Calculated properties

Compound & Space group & System & Functional & Calculated bandgap energy [eV] \\
\hline
scandium gallium aluminum arsenide (ScGa₄AlAs₆) & P3m1 & in the ScGa₄AlP₆ lattice & OFR2 & 0.9 \\
Nb₅Ru intermetallic & P4/mmm & +1.6% strain along [100], no Poisson relaxation & DFT (r2SCAN) & 0.0 \\